Calculated properties

Within r2SCANh, MgGa(CN2)2(OH) (Cc) is found to have a magnetic moment of 0.0 μ_B/atom.

Within r2SCAN meta-GGA, AlSbO3 (R-3) is found to have a bulk modulus K of 37 GPa.

the (120) InSi2P surface (Pmn21) was studied in r2SCAN+rVV10, where its surface energy σ equals 1.1 J m-2.

Within r2SCAN+rVV10, Mo19S32 (R3m) (remark: the magnetic order is undecided) is found to have a magnetic moment of 0.0 μ_B/atom.

Cu3WO6 (Pa-3) (temperature: 300) was studied in Boltzmann equation in PET-OMat, on a structure that the potential relaxed and DFT didn't, where its coherence (tunnelling) conductivity normalised to total κL at 300 K (BTE, MLIP force constants) equals 30.00 %, its Γ_4ph/Γ_total of heat-carrying modes (300 K, BTE, ML potential) equals 13.0 %, its Λ at κ_cum/κL = 0.5 (MLP-based phonon BTE, 300 K) equals 32.4 nm, its lattice contribution to the a-axis thermal conductivity at 300 K (MLFF + BTE) equals 1.48 W/(m·K), its κph,b (300 K, MLIP + BTE) equals 1.48 W/(m·K) and its lattice thermal conductivity along the c axis at 300 K (BTE, MLIP) equals 1.48 W/(m·K).

NiAs-type MgTe was studied in r2SCAN+rVV10, where its calculated density equals 4.85 g/cm^3, its energy relative to competing phases equals 29 meV atom⁻¹ and its E_coh equals 3.15 eV/atom. Experimentally, MgTe (phase not stated) has a cohesive energy of 2.86 eV per atom (heats of formation). Experimentally, MgTe (wurtzite, P63mc) has a density of 3.85 g/cm³.

Within r2SCAN+U, ordered Hf0.25Ti0.75O2 (P-4m2) (temperature: 300) is found to have a maximum directional κL at 300 K from the r2SCAN+U phonon Boltzmann transport equation of 5.56 W/(m·K), an average κL at 300 K without isotope scattering (r2SCAN+U, phonon BTE) of 4.25 W/(m·K), a four-phonon scattering fraction for heat-carrying modes at 300 K from the Boltzmann transport equation with r2SCAN+U of 18.0 %, a MFP above which phonons contribute half of κL at 300 K from the Boltzmann transport equation with r²SCAN+U of 3.9 nm, a r2SCAN+U phonon thermal conductivity in the a direction at 300 K from Boltzmann transport theory of 5.56 W/(m·K) and a lattice thermal conductivity along the b axis at 300 K (BTE, r2SCAN+U) of 5.56 W/(m·K).

AgBi5Te2 (P-3m1) was studied in r2SCAN+rVV10, where its cell volume per atom equals 33 A^3/atom.

Within r2SCAN+U, MnNbBO5 (P-1) is found to have a bulk modulus K of 113 GPa.

LuMo5ReSe2S6 (P1) was studied in r2SCAN meta-GGA, where its magnetic moment equals 0.0 μ_B/atom.

InAlO3 (C2/m) was studied in r2SCAN meta-GGA, where its calculated density equals 5.35 g/cm^3, its energy relative to competing phases equals 37 meV atom⁻¹ and its E_coh equals 5.45 eV/atom.

Within HSE06 hybrid DFT, CuBO2 (I-42d) is found to have a calculated band gap Eg of 2.9 eV.

Within r2SCAN meta-GGA, the (110) Re2RuB6 surface (Cmcm) is found to have a vacuum work function of 5.0 eV.

Within r2SCAN meta-GGA, the (133) KVCl6 surface (C2/c) is found to have a surface energy σ of 0.1 J m-2.

LiCr(TeO3)2 (P3) was studied in r2SCAN+U, where its bulk modulus K equals 54 GPa.

Within HSE06 hybrid DFT, Ga4Ge2As4H5BrCl4 (P3m1) is found to have a calculated band gap Eg of 1.4 eV.

K3In13As10 (R3m) was studied in r2SCAN+rVV10, where its calculated band gap Eg equals 0.2 eV.

Within DD-r2SCANH with spin-orbit coupling, Rb3As9P2 (Pbcn) is found to have a DD-r²SCANH Eg(min. direct) − Eg(fundamental) of 0.00 eV.

WTe5 (Cmcm) was studied in vdW-DF-cx, where its calculated density equals 7.65 g/cm^3, its energy relative to competing phases equals 160 meV atom⁻¹ and its DOS at the Fermi level equals 0.49 per eV per atom.

Within r2SCAN meta-GGA, Fe3Ni3B2 (P21) is found to have a bulk modulus K of 210 GPa.

ordered Mn5Ge1.5Si1.5 (P-62m) was studied in r2SCAN meta-GGA, where its formation energy from the elements equals -0.3 eV/atom.

Within r2SCAN+rVV10, CsDyCdSe3 (Cmcm) is found to have a calculated density of 5.77 g/cm^3 and an energy relative to competing phases of -8 meV atom⁻¹. Experimentally, it has a density of 5.755 g/cm³ (orthorhombic, 153 K, X-ray density).

ScGeS3 (P-31m) was studied in r2SCAN+rVV10, without spin-orbit coupling, over all directions, where its electron effective mass m* equals 1.15 m_e.

TiV6O8F6 (C2/m) was studied in r2SCAN meta-GGA, where its bulk modulus K equals 116 GPa.